Simulation summary

crystal & space group & case & functional & electron affinity [eV] \\
\hline
CGeSi2 (100) surface & Pmn21, no. 31 & 8.4 Å film & GGA-PBEsol & 4.56 \\
InGa2Al2As5 & Imm2 & (010) surface, 8.1 Å film & DFT-LDA & 4.35 \\